[HSE06 on r²SCAN geometries] amorphous-phase InGaZnO4, Zn atom (bonded to 4 O; 3.30 Å from the defect) at interstitial H (charge -1; as H on metal; nearest metals Ga at 1.6 Å, Zn at 1.8 Å, Zn at 2.9 Å, Zn at 3.2 Å and Zn at 3.3 Å) (remark: such values missed their lab check; a learned potential made the glass; the structure isn't a minimum in HSE06; usually not the lowest form at this charge; the sign means little, as η is near 1): C_Q (e²qQ/h) of ⁶⁷Zn = 14.5 MHz
[RPBE on rescaled rev-vdW-DF2 geometries] one aluminum atom incorporated on the molybdenum sublattice of tetragonal MoSi2 at 3.1 Å below the silicon-terminated (112) face (remark: the same calculation in rev-vdW-DF2 missed its lab check on pure metals): E_sub (Al replacing Mo, solid Al and Mo as references) = 2.50 eV, segregation energy E_seg with respect to the same type of site at a depth of 5.0 Å (negative if this site is favoured) = -0.28 eV
[harmonic transition-state theory on rev-vdW-DF2] elementary step CH3CNCH2* → CH2CNCH2* + H* at the Al/Rh-terminated (110) surface of RhAl (remark: this method missed its lab check on barriers): base-10 logarithm of the forward reaction rate constant in s⁻¹ at 200 °C = 7.6, base-10 logarithm of the forward reaction rate constant in s⁻¹ at 300 °C = 8.5, base-10 logarithm of the forward reaction rate constant in s⁻¹ at 400 °C = 9.1, log₁₀(k_−1/s⁻¹), reverse step, per site with θ = 1 for each reacting adsorbate, T = 300 °C = 6.2
[PBEsol on r²SCAN geometries] Ir_Ru in a-Ru50Ti50, mean over sites (remark: not checked against measurements; a learned potential made the glass; sites were chosen for an easy hop of the host's atom): Eb(solute–V_Ru), neighbouring pair, positive for attraction = 0.15 eV, migration energy for exchange with a neighbouring Ru vacancy = 0.68 eV
[RPBE on r²SCAN geometries] Al3Sc in Pm-3m, vacancy-mediated Li diffusion, on Al's site, paired with a vacancy of Al (remark: the same calculation in r2SCAN missed its lab check): Q at fixed vacancy concentration = 1.05 eV
[r²SCAN+rVV10] a-Si3N4 slab terminated by NH2 (4.3 nm⁻²) and NH (4.3 nm⁻²), reaction Mo(MeCp)(CO)2(NO) → Mo(MeCp)(CO)(NO)* + CO (Mo(MeCp)(CO)2(NO) = dicarbonyl(methylcyclopentadienyl)(nitrosyl)molybdenum) at a full inhibitor layer of acetic acid (bound by AcOH + NH2* → C2H3O2* + NH3; 4.3 per nm²), less one molecule per cell,, 1.16 nm² cell (remark: not checked against measurements; its edge-sharing tetrahedra may be unusually reactive; one patch of a glass that a learned potential made; the slab has a lower form): transition-state energy relative to the separated reactants = 0.98 eV, ETS − EIS, with the adsorbed state as initial state (IS) = 1.84 eV, ΔE‡ shift of the TS level by the inhibitor (inhibited − uninhibited, best site on each) = 0.58 eV, ΔEr for forming the adsorbed products from the non-interacting reactants = 0.53 eV, overall reaction energy, separated reactants to separated products = 0.68 eV
[DFT (r2SCAN)] amorphous mixed oxide of indium, gallium and zinc in the atomic proportions 1:3:2, O atom (bonded to 1 In, 1 Ga and 1 Zn; 3.99 Å from the defect) at interstitial H (charge +1; as a hydroxyl; nearest metals Ga at 2.3 Å, Zn at 2.7 Å, In at 2.7 Å, Ga at 2.9 Å and In at 2.9 Å) (remark: not checked against measurements; a learned potential made the glass; without the cell's charged background, about 0.2 eV higher per unit of positive charge; with the core hole its sign may differ): ΔEB(O 1s, initial state) with respect to the pristine-film O average = -0.03 eV, initial-state O 1s core-level binding energy shift relative to the same atom in the defect-free structure = 0.25 eV
[scalar-relativistic r²SCAN] free pair of neutral carbon and strontium atoms, lowest electronic state found, positive if the Sr end is positive: dipole moment at R = 1.5 Å = 6.72 D, dipole moment at R = 1.6 Å = 7.17 D, dipole moment at R = 1.8 Å = 6.17 D, dipole moment at R = 2 Å = 2.32 D
[ωB97M-V//ωB97X-D3(BJ)] gaseous TeCl(NCO), name: chloro(isocyanato)tellurium: energy change of the cation on relaxation from the neutral geometry = -0.15 eV, energy change of the anion on relaxation from the neutral geometry = -1.59 eV
[transition-state theory on PBE0-D3(BJ) on r²SCAN+rVV10 geometries] hydrogenated amorphous carbon (a-C:H) with 36% H (modelled as C96H54), one CO molecule (remark: not checked against measurements; the glass is a bond-switching model; for the intact gas, which may also react with the glass; uncertain by an order of magnitude or more; a real film may be far more permeable; in some cells a lower path may be missing): log₁₀[P/(mol m⁻¹ s⁻¹ Pa⁻¹)] for the dilute gas at 25 °C, 5-cell median = -44.1, log₁₀[P/(mol m⁻¹ s⁻¹ Pa⁻¹)] for the dilute gas at 200 °C, 5-cell median = -33.6, log₁₀[P/(mol m⁻¹ s⁻¹ Pa⁻¹)] for the dilute gas at 400 °C, 5-cell median = -28.1
[binary-encounter-Bethe (BEB) theory on Hartree-Fock orbitals with an ωB97M-V threshold] gaseous AlCl2(NMe2), name: dichloro(dimethylamido)aluminium (remark: not checked against measurements): maximum total electron-impact ionization cross section = 16.1 Å², electron energy at the ionization cross section maximum = 72 eV
[r²SCAN-D4//ωB97X-D3(BJ)] gaseous Pt(CO)2(SMe2), name: dicarbonyl(dimethyl sulfide)platinum (remark: not checked against measurements): IE_v = 7.99 eV, adiabatic ionization energy (AIE) = 7.41 eV, electron affinity at the fixed neutral geometry = 0.48 eV, adiabatic electron affinity Eea = 0.70 eV, vertical detachment energy (VDE) of the anion = 0.82 eV
[r²SCAN+rVV10] HCOOH adsorbed on an amorphous Si2N2O surface terminated with 1.7 NH2, 3.4 OH and 3.4 NH groups per nm², coverage 0.85 per nm², intact (remark: one small patch, and a learned potential made the glass; the surface is metastable, as it has a lower form): shortest H···N hydrogen-bond distance (adsorbate O-H donor) = 1.59 Å, maximum change in O–H bond length upon adsorption = 0.077 Å, maximum change in C–O bond length upon adsorption = -0.036 Å, maximum change in C–H bond length upon adsorption = 0.002 Å
[RPBE-D3//r²SCAN+rVV10] SiCl4 precursor or reactant on a dried a-SiO2 film surface with strained, exposed Si and 1.4 free OH/nm², coverage 0.69 per nm², reacted: split into SiCl3 (on O) and Cl (on Si), 1 Si-Cl bond opened (remark: the same calculation in r2SCAN+rVV10 missed its lab check; one small patch, and a learned potential made the glass; the surface is metastable, as it has a lower form; other products may be lower): adsorption energy with surface reaction, referenced to the gas-phase molecule (exothermic negative) = -2.97 eV
[DFT (PBEsol)] F solute at the (10-11)[1-210] STGB in hcp Ru, 1.52 solute atoms per nm² (remark: the same calculation in r2SCAN missed its lab check): segregation energy at the most stable site, relative to the most stable site in bulk Ru (negative = bound) = -0.73 eV
[DFT (r2SCAN)] cubic SrTiO3 in Pm-3m, Zn on Ti's site: number of unpaired electrons in the 0 charge state = 0.0, number of unpaired electrons in the -1 charge state = 1, number of unpaired electrons in the -2 charge state = 0.0